Task: estimate the PBEsol result for SrCuO₂ (P4/mmm) (in the SrAgO₂ lattice).
Answer: computed Eg 0.00 eV
Measurements on unstrained SrCuO2 (phase not stated) find an optical gap of 1.8 eV.

Q: What does SOGGA give for Pd₈AuGe₂ (C2/m) (+3% (001) biaxial strain)?
A: The computed Eg is 0.00 eV.

Q: What does r2SCAN+rVV10 give for TeSe₂ (C2)?
A: The computed Eg is 0.75 eV.

Q: What does evGW0@r2SCAN give for Sr₂In₃GaO₈ (R3̄m)?
A: The computed Eg is 3.49 eV.

Task: estimate the HSE06 result for U₂BiN₂ (I4/mmm) (+1.6% (001) biaxial strain).
Answer: computed Eg 0.00 eV

Q: What does TPSSh give for CdZn₂SeTe₂ (P3m1) ([112̄0] axis strained uniaxially by +0.75%)?
A: The computed Eg is 0.89 eV.

Q: What does HSE06+D3 give for CS14 (R-3m) (at 0.5 GPa)?
A: The computed Eg is 3.57 eV.

Q: What does r2SCAN+D3(BJ) give for SbNO₂F₆ (Cmmm) (under an applied pressure of 4 GPa)?
A: The computed Eg is 4.25 eV.

Task: estimate the LDA result for Hf₄C₃S (Cmmm).
Answer: computed Eg 0.00 eV

Q: What does PBEsol give for SiHI₃ (P6₃) (under an applied pressure of 2 GPa)?
A: The computed Eg is 3.04 eV.

Q: What does HSE06 give for Mg₂Zn₂CdSe₄Te (Cm) (R3m atomic arrangement with 40% mixed pairs)?
A: The computed Eg is 1.50 eV.

Q: What does TASK give for PbMgSSe (R3m) (under an applied pressure of 4 GPa)?
A: The computed Eg is 0.69 eV.

Task: estimate the LDA result for Mg₃Pd₄Ga₂ (P3̄m1) (+1.2% (0001) biaxial strain).
Answer: computed Eg 0.00 eV

Task: estimate the LDA result for Li3N (P6/mmm) (+1% biaxial strain in the (0001) plane).
Answer: computed Eg 1.20 eV
When unstrained Li3N (P6/mmm) is measured, the band gap is 2.2 eV (300 K).

Task: estimate the r2SCAN result for V₅Au₇ (C2/m) (remark: doubtful).
Answer: computed Eg 0.00 eV

Q: What does HSE06 give for Ru₉O₁₀ (P1̄)?
A: The computed Eg is 0.00 eV.

Q: What does MS2 give for ordered Rb₂Al₂.₅In₀.₅ (Imm2)?
A: The computed Eg is 0.29 eV.

Task: estimate the HSE06+D3(BJ) result for SnS₂ (tin disulfide) (R3̄m).
Answer: computed Eg 1.97 eV
Measurements on SnS2 (berndtite, P-3m1) find a band gap of 2.1 eV.

Task: estimate the TASK result for karrooite (MgTi2O5) (Cmcm) (+1.6% biaxial strain in the (010) plane).
Answer: computed Eg 3.63 eV
Experiment gives unstrained MgTi2O5 (pseudobrookite, Cmcm) a band gap of 3.4 eV.

Q: What does HSE06 give for LiCu3ZrTe4 (P-43m) (+3.6% shear strain between [001] and [110])?
A: The computed Eg is 2.16 eV.

Q: What does HSE06 give for PtRe₂Se₂Te₄ (P6̄m2)?
A: The computed Eg is 0.00 eV.

Task: estimate the optB86b-vdW result for SrZrO₃ (strontium zirconate) (Pnma) ([100] axis strained uniaxially by +2.4%).
Answer: computed Eg 3.73 eV

Task: estimate the WC result for Pt2Mo-type VNi2 (Immm) (+1.5% shear strain between [010] and [100]).
Answer: computed Eg 0.00 eV

Q: What does r2SCAN give for Ga₄Al₂PSb₅ (R3)?
A: The computed Eg is 0.31 eV.

Task: estimate the HSE06 result for Pt₈AgAu (P2/m).
Answer: computed Eg 0.00 eV

Q: What does HSE06 give for Al₃NbO₇ (Pnma)?
A: The computed Eg is 4.17 eV.

Q: What does QSGW give for Li₃NbO₄ (lithium orthoniobate) (C2/m)?
A: The computed Eg is 5.33 eV.

Task: estimate the HSE12 result for BaCaAl₄O₈ (Pm) (-2.25% (100) biaxial strain).
Answer: computed Eg 6.67 eV

Task: estimate the LDA+SOC result for V₂Cr₂Al₅ (Immm) (+2% (001) biaxial strain).
Answer: computed Eg 0.00 eV

Task: estimate the r2SCAN result for Ba2GaSn2 (Cmc21) (on the lattice of Ba2GaBi2).
Answer: computed Eg 0.00 eV

Q: What does TPSSh give for beta-O (R-3m) (at 1 GPa)?
A: The computed Eg is 3.00 eV.

Task: estimate the HSE06 result for SnPtS₄ (P4̄m2) ([001] axis strained uniaxially by +1%).
Answer: computed Eg 2.28 eV